Calculated properties

HSE predicts that scandium chromate in #148 has a theoretical E_g^dir of 3.79 eV.
HSE gives Mg4N2Te in Fd-3m a theoretical E_g^dir of 3.22 eV and a theoretical E_g (with SOC) of 3.09 eV.